First-principles data

Task: estimate the rSCAN result for trigonal Pb<sub>7</sub>SiC<sub>8</sub> (P3m1).
Answer: near-Fermi-level density of states (DOS, window half-width ≈ 0.4 eV) 0.202 states/eV per atom